DFT results

crystal, method, remark, electron Schottky barrier [eV], hole Schottky barrier [eV]
Al on top of CdZnTe₂(110), r2SCAN with HSE06 band edges, this method failed a lab check: a barrier's change between two contacts on one III–V crystal; this method failed a lab check: a barrier's change between two nitrides or other such compounds on Si or Ge, 0.638, 0.839
TaC(100) contact to ML HfS₂, r2SCAN+rVV10 with HSE06 band edges, "this method failed a lab check: a barrier's change between two contacts, against spectra", 0.262, 1.79